formula & system & method & remark & result \\
\hline
F diffusion in the Σ9 symmetric tilt grain boundary of fcc Rh with (114) boundary plane and [1-10] tilt axis & - & PBEsol & the same calculation in r2SCAN missed its lab check & migration barrier of the pair of substitutional F and a vacancy on Rh sites (along [1-10]) 1.69 eV; migration barrier of the pair of substitutional F and a vacancy on Rh sites (along [22-1]) 2.06 eV; migration barrier of the interstitial F (along [1-10]) 0.65 eV; migration barrier of the interstitial F (along [22-1]) 1.98 eV \\
hexagonal La2O3 & aluminum–yttrium defect pair (Al_La–Y_La), charge +1, spin 1/2, about C1 symmetry, nucleus: La with 7 O at 2.35 to 2.69 Å, 2.6 Å from the atom with the most spin & PBEsol on HSE06 geometries & a lower, rearranged state exists; the isotropic part lacks core polarization & isotropic ¹³⁹La hyperfine coupling a -25.5 MHz; axial ¹³⁹La hyperfine coupling b (A∥ = a + 2b) 5.16 MHz \\